DFT results

- TaWSi₄ (space group #65), Ti incorporated on the Ta sublattice, 1 in 6: DFT (r2SCAN) density of electronic states g(E) within roughly 0.4 eV on either side of the Fermi level 0.240 states/eV per atom
- WTi₂VO₈ (space group #35), neutral O vacancy (site 1 of 4), 24-atom cell: DFT (r2SCAN) density of electronic states g(E) within roughly 0.4 eV on either side of the Fermi level 0.301 states/eV per atom, near-E_F spin polarization 57.08 %, total magnetization of the cell 5.998 Bohr magnetons, largest local spin magnetic moment μ_spin 1.622 Bohr magnetons
- alpha-SnO (space group #129): PBE+D3(BJ) density of electronic states g(E) within roughly 0.4 eV on either side of the Fermi level 0.045 states/eV per atom
- LuFe₂B₂C (space group #69): SCAN density of electronic states g(E) within roughly 0.4 eV on either side of the Fermi level 0.386 states/eV per atom, near-E_F spin polarization -44.49 %, largest local spin magnetic moment μ_spin 1.837 Bohr magnetons
- NiFe (space group #5), Co incorporated on the Fe sublattice (site 2 of 3), 16.7% Co: DFT (r2SCAN) density of electronic states g(E) within roughly 0.4 eV on either side of the Fermi level 0.700 states/eV per atom, near-E_F spin polarization -61.89 %, total magnetization of the cell 20.25 Bohr magnetons, largest local spin magnetic moment μ_spin 3.009 Bohr magnetons
- CrNbSe₄ (space group #31): DFT (LDA) density of electronic states g(E) within roughly 0.4 eV on either side of the Fermi level 0.499 states/eV per atom, near-E_F spin polarization 11.03 %, largest local spin magnetic moment μ_spin 2.218 Bohr magnetons
- NbMoS₄ (space group #164): SCAN (remark: doubtful) density of electronic states g(E) within roughly 0.4 eV on either side of the Fermi level 0.339 states/eV per atom
- ordered Hf₀.₅Zr₀.₅H₂ (space group #74), Ti incorporated on the Zr sublattice (site 2 of 2), 1 in 4: DFT (PBEsol) density of electronic states g(E) within roughly 0.4 eV on either side of the Fermi level 0.261 states/eV per atom
- YTiGe (space group #129), neutral native Y interstitial, 24-atom cell: DFT (PBE) density of electronic states g(E) within roughly 0.4 eV on either side of the Fermi level 0.916 states/eV per atom
- NiAs-type NiTe (space group #194), (11-20)-oriented surface, 7.9 Å film: DFT (r2SCAN) density of electronic states g(E) within roughly 0.4 eV on either side of the Fermi level 0.658 states/eV per atom
- CoCuSi₂ (space group #26), Pt incorporated on the Co sublattice, 25% Pt: DFT (PBEsol) density of electronic states g(E) within roughly 0.4 eV on either side of the Fermi level 0.324 states/eV per atom
- TiSnSe₄, two-dimensional crystal: revPBE density of electronic states g(E) within roughly 0.4 eV on either side of the Fermi level 0.297 states/eV per atom
- ordered Cu₂Sb₀.₅As₀.₅ (space group #99), neutral Cu vacancy (next to 1 As, 4 Cu and 4 Sb), 24-atom cell: AM05 density of electronic states g(E) within roughly 0.4 eV on either side of the Fermi level 0.338 states/eV per atom
- GaAlNAs (space group #156): PBE+D3(BJ) density of electronic states g(E) within roughly 0.4 eV on either side of the Fermi level 0.144 states/eV per atom
- inverse perovskite Sc₃InN: optB88-vdW density of electronic states g(E) within roughly 0.4 eV on either side of the Fermi level 0.468 states/eV per atom
- GaAl (space group C2/m), neutral Al vacancy, 36-atom cell: DFT (PBEsol) density of electronic states g(E) within roughly 0.4 eV on either side of the Fermi level 0.396 states/eV per atom
- TaWSe₄ (space group #164), As incorporated on the Se sublattice (site 4 of 4), 1 in 24: rev-vdW-DF2 density of electronic states g(E) within roughly 0.4 eV on either side of the Fermi level 0.394 states/eV per atom
- ordered NiZnSb₀.₅As₀.₅ (space group #99), Ga incorporated on the As sublattice, 1 in 4: DFT (LDA) density of electronic states g(E) within roughly 0.4 eV on either side of the Fermi level 0.381 states/eV per atom
- In₂Ga₄AsSb₅ (space group #6), Pb incorporated on the In sublattice (next to 4 Sb), 1 in 4: DFT (LDA) density of electronic states g(E) within roughly 0.4 eV on either side of the Fermi level 0.139 states/eV per atom
- α-TiCl₃ (space group #148), Cd incorporated on the Ti sublattice, 25% Cd: PBE+D3(BJ) (remark: doubtful) density of electronic states g(E) within roughly 0.4 eV on either side of the Fermi level 0.515 states/eV per atom, near-E_F spin polarization 71.86 %
- TaTi₃Si₄ (space group #47), neutral antisite Si on the Ta sublattice, 32-atom cell: DFT (PBEsol) density of electronic states g(E) within roughly 0.4 eV on either side of the Fermi level 0.567 states/eV per atom
- TaMoS₄ (space group #187), under -1.2% of biaxial strain in the (0001) plane: DFT (LDA) density of electronic states g(E) within roughly 0.4 eV on either side of the Fermi level 0.336 states/eV per atom
- C54-TiSi₂, under -3% of biaxial strain in the (010) plane: DFT (PBEsol) density of electronic states g(E) within roughly 0.4 eV on either side of the Fermi level 0.342 states/eV per atom
- WNbS₂Se₂ (space group #187): PBE+D3(BJ) (remark: doubtful) density of electronic states g(E) within roughly 0.4 eV on either side of the Fermi level 0.391 states/eV per atom
- Fe3CoPt5Ni3 (space group P2/m): DFT (PBE) density of electronic states g(E) within roughly 0.4 eV on either side of the Fermi level 0.842 states/eV per atom, near-E_F spin polarization -44.95 %, largest local spin magnetic moment μ_spin 3.180 Bohr magnetons
- Si₃GeSn₂ (space group #156), neutral Ge vacancy, 24-atom cell: DFT (LDA) (remark: doubtful) density of electronic states g(E) within roughly 0.4 eV on either side of the Fermi level 0.299 states/eV per atom
- ScBAs₂ (space group #8), neutral O interstitial, 36-atom cell: DFT (PBE) density of electronic states g(E) within roughly 0.4 eV on either side of the Fermi level 0.249 states/eV per atom
- SbVO4 (space group I-4m2): DFT (LDA) density of electronic states g(E) within roughly 0.4 eV on either side of the Fermi level 0.414 states/eV per atom, largest local spin magnetic moment μ_spin 1.644 Bohr magnetons
- Ti2Cu (space group I4/mmm): DFT (r2SCAN) density of electronic states g(E) within roughly 0.4 eV on either side of the Fermi level 0.652 states/eV per atom
- hexagonal NiSe (space group #194), neutral Se vacancy, 32-atom cell: DFT (PBEsol) density of electronic states g(E) within roughly 0.4 eV on either side of the Fermi level 0.723 states/eV per atom
- Sn₃Ge₂Si₄C₃ (space group #8): SCAN density of electronic states g(E) within roughly 0.4 eV on either side of the Fermi level 0.167 states/eV per atom
- Cu3Ti-type Cu₃Sn: DFT (LDA) density of electronic states g(E) within roughly 0.4 eV on either side of the Fermi level 0.265 states/eV per atom